First-principles data

Q: What does DFT-PBEsol give for Ge5Pb (No. 4)?
A: The volume is 22.6 Å³ per atom.

Q: What does PET-OMat-S (machine-learned potential) give for the (0001) surface of rhombohedral Sb (No. 166) (7.3-Å-thick slab)?
A: The surface energy is 0.17 J/m².

Task: estimate the LAK result for FLi4N (No. 88).
Answer: electron effective mass 0.52 electron masses

Task: estimate the PBE+D3(BJ) result for a freestanding sheet of Se2SnTe2Zr (No. 10) (thickness of 2 layers).
Answer: cleavage energy 0.39 J/m²

Q: What does DFT-r2SCAN give for Cu substituting for Au in purple plague (AuAl2) (Fm-3m) (1 in 16)?
A: The lattice constant a is 5.994 Å, the mean distance from the doped site to its 8 nearest neighbours is 2.498 Å and the change in volume per atom is -0.784 %.

Q: What does MACE-MPA-0 (machine-learned potential) give for the (010) surface of Y2HfGeO7 (Cm) (4.6 Å film)?
A: The surface energy is 1.33 J/m².

Q: What does DFT-PBE give for a Vac_N[0] center (site 5 of 6) in Mo5N8W3 (No. 8) (32-atom supercell)?
A: The density of states within about 0.4 eV of the Fermi level is 0.419 states/eV per atom.

Q: What does DFT-PBEsol give for WMo (Cmme)?
A: The volume is 15.5 Å³ per atom.

Q: What does r2SCAN+rVV10 give for the (11-20) surface of In2GaAl2As5 (R3m) (6.2 Å film)?
A: The theoretical band gap is 0.70 eV.

Q: What does DFT-PBEsol give for Al6CoCu2Ni (No. 156)?
A: The lattice constant a is 4.042 Å and the lattice constant c is 9.815 Å.

Task: estimate the DFT-PBEsol result for the (0001) surface of C40 Ge2Ta (6.7-Å-thick slab).
Answer: surface energy 2.03 J/m²

Q: What does DFT-PBEsol give for the (100) surface of GaTe2Tl (No. 140) (4.2-Å-thick slab)?
A: The ionization energy is 5.16 eV.

Task: estimate the MACE-MPA-0 (machine-learned potential) result for a Mg_Tl[0] center (site 1 of 2) in Hf3Mg3Tl2 (No. 38) (32-atom cell, μ_i = μ_i(pure element)).
Answer: formation energy 0.48 eV

Task: estimate the DFT-PBE result for the (11-20) surface of CuPt-ordered GaInSb2 (No. 160) (9.1-Å-thick slab).
Answer: ionization energy 4.57 eV

Q: What does PBE0@PBE give for a thin film exposing the (110) face of ClK (~11 Å thick)?
A: The ionization energy is 7.22 eV.

Q: What does DFT-PBE give for TiNbSi4 (Amm2)?
A: The density of states within about 0.2 eV of the Fermi level is 0.436 states/eV per atom.

Task: estimate the DFT-PBE result for the (110) surface of CdMg (No. 51) (5.5-Å-thick slab).
Answer: theoretical band gap 0.00 eV

Q: What does DFT-HSE06 give for the (11-20) surface of wurtzite AlN (9.3-Å-thick slab)?
A: The theoretical smallest direct gap is 4.239 eV.
Measurements on bulk AlN (wurtzite, P63mc) find a band gap of 6.3 eV (298 K).

Task: estimate the DFT-HSE06 result for the (001) surface of ThGeO4 (I41/a) (11.5 Å film).
Answer: theoretical band gap 5.60 eV

Q: What does DFT-r2SCAN give for the (111) surface of L12 Pt3Zn (Pm-3m) (6.7 Å film)?
A: The theoretical band gap is 0.00 eV.

Q: What does DFT-PBEsol give for AlAsGa2P2 (No. 156) (remark: without LO-TO splitting)?
A: The highest zone-center phonon is 425 cm⁻¹.

Q: What does DFT-PBE give for NbO4V (No. 44)?
A: The formation energy is -2.45 eV per atom.

Q: What does DFT-PBEsol give for a S_As center in AsNb2P (No. 44) (on 1 of 9 sublattice sites)?
A: The substitution energy is -0.97 eV.

Task: estimate the DFT (LDA) result for the (11-20) surface of Al2As3Ga2Sb (No. 160) (8.3-Å-thick slab).
Answer: ionization energy 5.11 eV